Relaxed structures from a DFT study of F on N's site next to Sc on Ga's site in GaN (P63mc)

They can include metastable forms and reference structures, such as a clean host or a free molecule. Learned potentials proposed many of the starting structures, and made any amorphous part.

A periodic cell (FGa77N77Sc), relaxed in HSE06:
156
Lattice="11.1438 -2.7574 5.1846 -1.592 -8.2721 10.3692 6.3679 -5.5148 -10.3692" pbc="T T T"
N 7.96 -6.436 -8.411
Ga 6.359 -7.359 -7.797
N 6.348 -7.37 -5.85
N 9.569 -7.365 -5.842
N 12.734 -7.338 -5.798
N 4.773 -4.598 -5.836
Ga 7.956 -6.487 -5.262
Ga 6.363 -9.205 -5.198
Ga 4.769 -6.435 -5.199
Ga 11.141 -6.423 -5.18
N 7.943 -6.497 -3.314
N 6.37 -3.675 -3.259
N 6.363 -9.214 -3.246
N 9.551 -9.202 -3.234
N 12.729 -9.185 -3.224
N 15.915 -9.19 -3.232
N 4.767 -6.429 -3.248
N 11.135 -6.417 -3.225
N 3.201 -3.68 -3.225
Ga 7.995 -4.61 -3.017
Ga 4.771 -10.119 -2.597
Ga 7.961 -10.117 -2.594
Ga 11.144 -10.116 -2.591
Ga 14.321 -10.11 -2.598
Ga 6.337 -7.377 -2.633
Ga 9.561 -7.368 -2.595
Ga 15.913 -7.353 -2.603
Ga 12.731 -7.346 -2.591
Ga 4.79 -4.601 -2.569
F 8.802 -5.047 -1.326
N 6.3 -7.389 -0.685
N 6.366 -12.871 -0.634
N 4.765 -10.127 -0.643
N 7.958 -10.116 -0.639
N 11.159 -10.134 -0.64
N 14.326 -10.113 -0.644
N 3.17 -7.352 -0.643
N 9.611 -7.418 -0.645
N 12.752 -7.349 -0.636
N 4.809 -4.586 -0.625
N 11.161 -4.562 -0.603
N 3.186 -1.84 -0.633
Ga 4.774 -11.956 0.003
Ga 7.96 -11.953 -0.003
Ga 11.152 -11.962 -0.006
Ga 14.326 -11.95 -0.004
Ga 6.353 -9.207 -0.016
Ga 9.572 -9.219 -0.002
Ga 12.735 -9.192 -0.005
Ga 4.752 -6.424 -0.003
Sc 7.928 -6.357 -0.023
Ga 11.161 -6.433 -0.004
Ga 14.335 -6.432 0.005
Ga 3.211 -3.68 -0.001
Ga 1.598 -0.923 0.001
Ga 6.531 -3.71 0.058
N 9.551 -14.699 1.949
N 11.152 -11.948 1.947
N 3.182 -9.188 1.95
N 6.362 -9.182 1.939
N 4.776 -11.948 1.958
N 7.959 -11.943 1.954
N 14.33 -11.948 1.951
N 9.56 -9.191 1.952
N 12.736 -9.19 1.95
N 1.591 -6.435 1.953
N 4.772 -6.431 1.956
N 7.96 -6.428 2.03
N 11.153 -6.434 1.957
N 3.178 -3.681 1.952
N 9.561 -3.677 2
N 6.334 -3.649 2.046
Ga 6.369 -12.868 2.583
Ga 9.561 -12.866 2.57
Ga 12.738 -12.866 2.591
Ga 4.775 -10.103 2.578
Ga 7.96 -10.093 2.566
Ga 11.147 -10.112 2.59
Ga 14.324 -10.109 2.588
Ga 3.183 -7.351 2.592
Ga 6.357 -7.352 2.611
Ga 9.563 -7.354 2.606
Ga 12.747 -7.354 2.593
Ga 1.591 -4.597 2.588
Ga 4.765 -4.592 2.608
Ga 7.935 -4.574 2.623
Ga 11.161 -4.602 2.606
Ga 3.195 -1.845 2.576
Ga 6.358 -1.822 2.618
N 9.573 -12.869 4.518
N 12.738 -12.865 4.545
N 4.778 -10.101 4.532
N 7.962 -10.081 4.513
N 11.143 -10.111 4.545
N 3.184 -7.354 4.548
N 12.747 -7.352 4.546
N 1.592 -4.597 4.542
N 14.324 -15.624 4.559
N 6.374 -12.872 4.555
N 1.604 -10.109 4.552
N 6.362 -7.354 4.56
N 9.562 -7.35 4.557
N 4.77 -4.604 4.565
N 7.957 -4.589 4.574
N 11.148 -4.596 4.557
Ga 4.754 -11.934 5.133
Ga 8.005 -11.916 5.095
Ga 12.733 -14.699 5.194
Ga 11.151 -11.948 5.186
Ga 14.327 -11.946 5.18
Ga 3.189 -9.188 5.189
Ga 6.368 -9.19 5.181
Ga 9.558 -9.185 5.18
Ga 12.731 -9.188 5.183
Ga 1.596 -6.433 5.186
Ga 4.773 -6.436 5.196
Ga 7.961 -6.433 5.181
Ga 11.155 -6.437 5.185
Ga 3.185 -3.685 5.185
Ga 6.36 -3.67 5.188
Ga 9.551 -3.678 5.187
N 8.007 -11.906 7.033
N 12.733 -14.7 7.145
N 11.145 -11.948 7.142
N 3.196 -9.2 7.142
N 6.367 -9.196 7.134
N 9.556 -9.189 7.135
N 1.594 -6.441 7.14
N 4.776 -6.441 7.147
N 7.957 -6.435 7.138
N 11.143 -6.439 7.136
Ga 9.546 -12.852 7.794
Ga 12.737 -12.863 7.782
Ga 1.603 -10.114 7.785
Ga 4.787 -10.114 7.799
Ga 7.962 -10.104 7.752
Ga 11.146 -10.11 7.777
Ga 0.002 -7.355 7.781
Ga 3.186 -7.36 7.783
Ga 6.369 -7.357 7.777
Ga 9.549 -7.352 7.77
N 4.775 -10.111 9.74
N 7.957 -10.107 9.712
N 11.149 -10.107 9.733
N 3.182 -7.357 9.734
N 6.376 -7.362 9.729
N 9.547 -7.359 9.724
Ga 7.966 -11.882 10.434
Ga 11.163 -11.942 10.383
Ga 3.191 -9.203 10.368
Ga 6.357 -9.196 10.372
Ga 9.559 -9.19 10.365
N 11.157 -11.95 12.336
N 6.368 -9.191 12.329
N 9.549 -9.201 12.32
Ga 7.956 -10.099 12.982

A periodic cell (FGa77N77Sc, charge +2), relaxed in HSE06:
156
Lattice="11.1438 -2.7574 5.1846 -1.592 -8.2721 10.3692 6.3679 -5.5148 -10.3692" pbc="T T T"
N 7.962 -6.431 -8.403
Ga 6.362 -7.355 -7.787
N 6.363 -7.356 -5.831
N 9.563 -7.363 -5.831
N 12.739 -7.356 -5.819
N 4.767 -4.601 -5.831
Ga 6.371 -9.192 -5.188
Ga 7.962 -6.474 -5.239
Ga 4.773 -6.438 -5.193
Ga 11.148 -6.44 -5.191
N 6.366 -9.196 -3.231
N 9.549 -9.193 -3.228
N 12.736 -9.195 -3.23
N 15.917 -9.194 -3.236
N 7.956 -6.462 -3.244
N 4.775 -6.434 -3.233
N 11.145 -6.445 -3.238
N 3.178 -3.674 -3.233
N 6.341 -3.664 -3.244
Ga 7.94 -4.606 -2.994
Ga 4.771 -10.115 -2.596
Ga 7.958 -10.114 -2.594
Ga 11.146 -10.112 -2.597
Ga 14.329 -10.113 -2.593
Ga 6.348 -7.368 -2.61
Ga 9.565 -7.363 -2.609
Ga 12.744 -7.362 -2.595
Ga 15.913 -7.359 -2.603
Ga 4.752 -4.604 -2.611
F 7.829 -4.667 -0.653
N 11.221 -4.638 -0.664
N 6.367 -12.866 -0.634
N 4.762 -10.124 -0.641
N 7.959 -10.105 -0.635
N 11.15 -10.108 -0.643
N 14.333 -10.114 -0.641
N 3.181 -7.354 -0.641
N 6.341 -7.37 -0.648
N 12.746 -7.371 -0.642
N 9.559 -7.344 -0.645
N 4.745 -4.607 -0.649
N 3.185 -1.839 -0.634
Ga 4.772 -11.959 0.008
Ga 7.952 -11.947 0.005
Ga 11.142 -11.94 0.003
Ga 14.332 -11.945 -0.002
Ga 6.34 -9.239 0
Ga 9.57 -9.226 0.001
Ga 12.747 -9.202 0
Ga 11.183 -6.455 0.011
Ga 4.752 -6.446 0.015
Ga 14.326 -6.433 -0.006
Ga 3.126 -3.675 0.001
Ga 1.588 -0.913 0.008
Ga 7.939 -6.74 0.095
Ga 6.089 -3.538 0.096
N 3.186 -9.189 1.95
N 3.185 -3.68 1.949
N 9.556 -14.707 1.951
N 4.778 -11.951 1.967
N 7.959 -11.947 1.965
N 11.142 -11.947 1.954
N 14.328 -11.95 1.952
N 6.369 -9.187 1.951
N 9.551 -9.186 1.95
N 12.736 -9.194 1.952
N 1.592 -6.433 1.953
N 4.774 -6.434 1.958
N 7.956 -6.437 1.957
N 11.143 -6.434 1.955
N 6.362 -3.676 1.958
N 9.546 -3.68 1.985
Ga 6.369 -12.866 2.6
Ga 9.556 -12.864 2.591
Ga 12.737 -12.859 2.594
Ga 4.771 -10.107 2.585
Ga 7.961 -10.107 2.591
Ga 11.147 -10.111 2.592
Ga 14.322 -10.116 2.589
Ga 3.174 -7.356 2.596
Ga 6.343 -7.362 2.617
Ga 9.573 -7.359 2.613
Ga 12.735 -7.36 2.589
Ga 1.587 -4.598 2.595
Ga 4.753 -4.61 2.618
Ga 7.958 -4.595 2.616
Ga 11.157 -4.598 2.61
Ga 3.187 -1.842 2.585
Ga 6.374 -1.814 2.614
N 12.736 -12.869 4.543
N 1.615 -10.112 4.544
N 4.779 -10.098 4.539
N 7.965 -10.101 4.55
N 11.143 -10.11 4.542
N 12.718 -7.361 4.54
N 3.184 -7.349 4.547
N 9.547 -7.348 4.549
N 1.594 -4.595 4.547
N 7.952 -4.601 4.547
N 14.325 -15.626 4.555
N 6.372 -12.865 4.592
N 9.56 -12.871 4.55
N 6.366 -7.351 4.552
N 4.777 -4.597 4.553
N 11.148 -4.596 4.555
Ga 4.74 -11.928 5.131
Ga 12.737 -14.703 5.19
Ga 14.321 -11.952 5.183
Ga 7.994 -11.929 5.155
Ga 11.155 -11.945 5.178
Ga 3.189 -9.182 5.184
Ga 6.368 -9.187 5.18
Ga 9.563 -9.185 5.182
Ga 12.73 -9.197 5.186
Ga 1.593 -6.431 5.185
Ga 4.771 -6.435 5.192
Ga 7.956 -6.436 5.195
Ga 11.136 -6.432 5.19
Ga 3.183 -3.685 5.187
Ga 6.366 -3.678 5.193
Ga 9.55 -3.679 5.182
N 12.733 -14.704 7.139
N 11.155 -11.944 7.13
N 3.182 -9.189 7.142
N 6.36 -9.185 7.133
N 9.561 -9.185 7.131
N 1.589 -6.433 7.139
N 4.772 -6.433 7.14
N 7.959 -6.437 7.141
N 11.146 -6.434 7.138
N 7.971 -11.942 7.182
Ga 9.601 -12.891 7.759
Ga 12.745 -12.868 7.775
Ga 1.59 -10.108 7.777
Ga 4.773 -10.092 7.762
Ga 7.964 -10.057 7.761
Ga 11.148 -10.108 7.776
Ga 0 -7.352 7.779
Ga 3.18 -7.345 7.773
Ga 6.364 -7.341 7.776
Ga 9.555 -7.346 7.777
N 4.784 -10.104 9.725
N 11.144 -10.111 9.731
N 7.959 -10.025 9.707
N 3.181 -7.339 9.73
N 6.359 -7.334 9.729
N 9.56 -7.338 9.729
Sc 7.964 -11.948 10.315
Ga 11.185 -11.947 10.371
Ga 3.16 -9.152 10.37
Ga 9.573 -9.16 10.371
Ga 6.37 -9.145 10.382
N 11.145 -11.948 12.324
N 6.368 -9.189 12.326
N 9.551 -9.194 12.322
Ga 7.962 -10.098 12.979

A periodic cell (FGa77N77Sc, charge +2), relaxed in HSE06:
156
Lattice="11.1438 -2.7574 5.1846 -1.592 -8.2721 10.3692 6.3679 -5.5148 -10.3692" pbc="T T T"
N 7.968 -6.435 -8.404
Ga 6.371 -7.357 -7.781
N 6.372 -7.356 -5.821
N 9.565 -7.362 -5.821
N 12.743 -7.357 -5.82
N 4.777 -4.601 -5.832
Ga 6.377 -9.197 -5.194
Ga 7.968 -6.471 -5.217
Ga 4.774 -6.438 -5.198
Ga 11.155 -6.435 -5.192
N 6.371 -9.205 -3.242
N 9.557 -9.206 -3.241
N 12.74 -9.193 -3.232
N 15.925 -9.196 -3.229
N 4.77 -6.432 -3.243
N 7.965 -6.449 -3.189
N 11.159 -6.432 -3.24
N 3.188 -3.676 -3.231
N 6.351 -3.661 -3.245
Ga 7.966 -4.575 -2.995
Ga 4.776 -10.116 -2.593
Ga 7.963 -10.117 -2.596
Ga 11.154 -10.12 -2.597
Ga 14.332 -10.115 -2.597
Ga 6.327 -7.384 -2.614
Ga 9.602 -7.385 -2.613
Ga 12.753 -7.359 -2.597
Ga 15.921 -7.358 -2.603
Ga 4.766 -4.605 -2.611
N 6.294 -7.397 -0.668
N 9.633 -7.398 -0.667
F 7.964 -4.45 -0.655
N 6.373 -12.872 -0.637
N 4.767 -10.133 -0.641
N 7.963 -10.108 -0.64
N 11.164 -10.127 -0.646
N 14.334 -10.114 -0.645
N 3.165 -7.358 -0.646
N 12.762 -7.356 -0.644
N 4.779 -4.608 -0.648
N 11.151 -4.608 -0.647
N 3.189 -1.841 -0.637
Sc 7.964 -6.441 -0.06
Ga 4.78 -11.961 0.008
Ga 11.157 -11.953 -0.004
Ga 7.957 -11.944 0.001
Ga 14.333 -11.945 -0.004
Ga 6.35 -9.226 -0.004
Ga 9.579 -9.229 -0.004
Ga 12.746 -9.198 -0.007
Ga 4.737 -6.461 0.008
Ga 11.188 -6.46 0.009
Ga 14.339 -6.437 -0.003
Ga 3.143 -3.677 0
Ga 1.594 -0.916 0.008
Ga 6.114 -3.509 0.093
N 9.559 -14.711 1.949
N 11.151 -11.952 1.947
N 14.334 -11.952 1.949
N 3.188 -9.192 1.947
N 6.371 -9.191 1.947
N 9.558 -9.192 1.947
N 12.736 -9.194 1.946
N 3.192 -3.681 1.948
N 4.785 -11.953 1.966
N 7.963 -11.951 1.961
N 1.594 -6.436 1.95
N 4.776 -6.438 1.952
N 7.964 -6.43 1.98
N 11.15 -6.436 1.954
N 6.37 -3.677 1.955
N 9.56 -3.677 1.958
Ga 6.375 -12.87 2.598
Ga 9.563 -12.866 2.582
Ga 12.742 -12.862 2.592
Ga 4.778 -10.107 2.581
Ga 7.965 -10.105 2.579
Ga 11.148 -10.115 2.588
Ga 14.32 -10.116 2.585
Ga 3.179 -7.359 2.592
Ga 6.361 -7.362 2.603
Ga 9.566 -7.363 2.603
Ga 12.742 -7.363 2.588
Ga 1.593 -4.601 2.589
Ga 4.762 -4.615 2.611
Ga 7.965 -4.598 2.614
Ga 11.169 -4.613 2.615
Ga 3.191 -1.843 2.589
Ga 6.376 -1.816 2.614
N 9.569 -12.873 4.536
N 12.74 -12.874 4.542
N 1.607 -10.116 4.539
N 4.78 -10.099 4.537
N 7.967 -10.098 4.535
N 11.141 -10.115 4.541
N 3.187 -7.351 4.543
N 6.37 -7.354 4.548
N 9.558 -7.352 4.548
N 12.73 -7.361 4.54
N 1.598 -4.599 4.54
N 4.786 -4.601 4.547
N 7.965 -4.59 4.545
N 14.331 -15.632 4.555
N 6.377 -12.87 4.59
N 11.15 -4.597 4.553
Ga 4.749 -11.928 5.129
Ga 8.004 -11.927 5.129
Ga 12.742 -14.706 5.188
Ga 14.327 -11.956 5.179
Ga 11.158 -11.949 5.179
Ga 3.19 -9.183 5.179
Ga 6.374 -9.188 5.177
Ga 9.561 -9.187 5.18
Ga 12.725 -9.199 5.183
Ga 1.6 -6.433 5.182
Ga 4.779 -6.44 5.187
Ga 7.962 -6.436 5.179
Ga 11.143 -6.436 5.188
Ga 3.19 -3.692 5.179
Ga 6.372 -3.678 5.191
Ga 9.557 -3.68 5.193
N 12.743 -14.707 7.135
N 7.989 -11.934 7.122
N 11.151 -11.949 7.136
N 3.184 -9.189 7.136
N 6.373 -9.195 7.136
N 9.559 -9.19 7.135
N 1.592 -6.437 7.135
N 4.78 -6.44 7.136
N 7.963 -6.435 7.131
N 11.152 -6.434 7.137
Ga 9.575 -12.876 7.758
Ga 12.747 -12.871 7.767
Ga 1.597 -10.111 7.775
Ga 4.777 -10.087 7.758
Ga 7.97 -10.088 7.758
Ga 11.15 -10.11 7.771
Ga 0.006 -7.354 7.779
Ga 3.185 -7.346 7.77
Ga 6.375 -7.348 7.771
Ga 9.557 -7.347 7.765
N 4.776 -10.081 9.72
N 7.97 -10.085 9.719
N 11.146 -10.114 9.728
N 6.378 -7.359 9.725
N 3.185 -7.337 9.726
N 9.558 -7.34 9.719
Ga 11.194 -11.947 10.368
Ga 6.375 -9.172 10.383
Ga 3.158 -9.146 10.368
Ga 9.587 -9.148 10.367
Ga 8.225 -11.781 10.465
N 11.145 -11.952 12.318
N 6.374 -9.195 12.325
N 9.554 -9.199 12.317
Ga 7.965 -10.089 12.988

A periodic cell (FGa77N77Sc, charge +1, net moment 1 μB), relaxed in HSE06:
156
Lattice="11.1438 -2.7574 5.1846 -1.592 -8.2721 10.3692 6.3679 -5.5148 -10.3692" pbc="T T T"
N 7.962 -6.434 -8.41
Ga 6.366 -7.356 -7.786
N 6.366 -7.359 -5.831
N 9.564 -7.361 -5.827
N 12.738 -7.348 -5.809
N 4.781 -4.605 -5.834
Ga 6.373 -9.197 -5.195
Ga 7.965 -6.47 -5.224
Ga 4.771 -6.441 -5.2
Ga 11.149 -6.43 -5.189
N 6.368 -9.207 -3.244
N 9.554 -9.201 -3.234
N 12.735 -9.194 -3.233
N 15.919 -9.196 -3.232
N 7.961 -6.46 -3.232
N 4.766 -6.435 -3.248
N 11.152 -6.428 -3.236
N 3.188 -3.678 -3.237
N 6.365 -3.68 -3.245
Ga 8 -4.583 -2.969
Ga 4.774 -10.118 -2.596
Ga 7.963 -10.117 -2.594
Ga 11.149 -10.12 -2.595
Ga 14.325 -10.117 -2.6
Ga 6.331 -7.378 -2.621
Ga 9.585 -7.373 -2.599
Ga 12.746 -7.357 -2.599
Ga 15.921 -7.359 -2.603
Ga 4.766 -4.608 -2.595
F 8.554 -4.653 -1.005
N 6.282 -7.398 -0.678
N 9.609 -7.379 -0.656
N 6.37 -12.869 -0.639
N 4.766 -10.133 -0.645
N 7.963 -10.112 -0.641
N 11.157 -10.129 -0.644
N 14.329 -10.121 -0.647
N 3.155 -7.365 -0.648
N 12.761 -7.36 -0.646
N 4.704 -4.609 -0.648
N 11.233 -4.596 -0.646
N 3.179 -1.84 -0.636
Ga 4.777 -11.96 0.001
Ga 7.963 -11.951 -0.003
Ga 11.153 -11.962 -0.008
Ga 14.326 -11.955 -0.007
Ga 6.35 -9.218 -0.012
Ga 9.571 -9.207 -0.009
Ga 12.741 -9.2 -0.009
Ga 4.727 -6.447 -0.001
Sc 7.91 -6.374 -0.037
Ga 11.182 -6.45 -0.004
Ga 14.341 -6.439 -0.005
Ga 3.136 -3.674 0.003
Ga 1.593 -0.915 0.003
Ga 6.248 -3.688 0.081
N 9.55 -14.705 1.949
N 11.152 -11.951 1.943
N 14.331 -11.955 1.946
N 3.192 -9.192 1.944
N 6.367 -9.187 1.941
N 9.559 -9.188 1.943
N 12.735 -9.193 1.944
N 1.594 -6.434 1.949
N 11.149 -6.434 1.948
N 9.556 -3.685 1.943
N 4.781 -11.953 1.958
N 7.962 -11.946 1.955
N 4.768 -6.434 1.953
N 7.956 -6.43 2.004
N 3.173 -3.678 1.954
N 6.329 -3.657 2.024
Ga 6.373 -12.869 2.59
Ga 9.562 -12.867 2.571
Ga 12.74 -12.869 2.586
Ga 4.78 -10.109 2.579
Ga 7.963 -10.098 2.569
Ga 11.146 -10.113 2.582
Ga 14.319 -10.117 2.584
Ga 3.18 -7.358 2.591
Ga 6.353 -7.358 2.606
Ga 9.56 -7.356 2.598
Ga 12.74 -7.36 2.587
Ga 1.585 -4.599 2.59
Ga 4.746 -4.607 2.619
Ga 7.937 -4.585 2.606
Ga 11.166 -4.611 2.607
Ga 3.188 -1.842 2.586
Ga 6.36 -1.817 2.616
N 14.328 -15.633 4.547
N 9.575 -12.874 4.522
N 12.741 -12.876 4.537
N 1.634 -10.118 4.538
N 4.79 -10.108 4.535
N 7.967 -10.091 4.521
N 11.139 -10.115 4.536
N 3.188 -7.357 4.546
N 9.551 -7.351 4.547
N 12.711 -7.358 4.539
N 1.595 -4.598 4.543
N 7.961 -4.589 4.55
N 11.145 -4.594 4.548
N 6.381 -12.871 4.57
N 6.362 -7.358 4.554
N 4.772 -4.605 4.562
Ga 4.759 -11.939 5.138
Ga 8.009 -11.924 5.11
Ga 12.739 -14.706 5.186
Ga 14.326 -11.956 5.175
Ga 11.159 -11.949 5.172
Ga 3.208 -9.19 5.186
Ga 6.375 -9.193 5.18
Ga 9.56 -9.186 5.174
Ga 12.722 -9.195 5.179
Ga 1.604 -6.432 5.184
Ga 4.775 -6.441 5.194
Ga 7.956 -6.434 5.174
Ga 11.134 -6.434 5.184
Ga 3.185 -3.685 5.186
Ga 6.364 -3.676 5.185
Ga 9.551 -3.68 5.188
N 12.742 -14.707 7.136
N 8.016 -11.923 7.069
N 11.164 -11.947 7.128
N 3.195 -9.202 7.143
N 6.372 -9.205 7.138
N 9.563 -9.188 7.13
N 1.597 -6.44 7.138
N 4.778 -6.445 7.144
N 7.957 -6.439 7.13
N 11.143 -6.433 7.135
Ga 7.976 -10.098 7.749
Ga 9.585 -12.866 7.758
Ga 12.753 -12.87 7.768
Ga 1.601 -10.116 7.78
Ga 4.783 -10.116 7.787
Ga 11.153 -10.11 7.769
Ga 0.007 -7.355 7.778
Ga 3.187 -7.36 7.779
Ga 6.371 -7.36 7.774
Ga 9.552 -7.348 7.763
N 4.777 -10.145 9.741
N 7.981 -10.093 9.712
N 11.156 -10.109 9.727
N 3.187 -7.361 9.731
N 6.374 -7.378 9.728
N 9.556 -7.344 9.717
Ga 11.225 -11.945 10.37
Ga 8.245 -11.808 10.437
Ga 3.179 -9.195 10.369
Ga 6.363 -9.209 10.377
Ga 9.586 -9.156 10.362
N 11.153 -11.951 12.322
N 6.369 -9.2 12.325
N 9.553 -9.202 12.314
Ga 7.959 -10.098 12.975
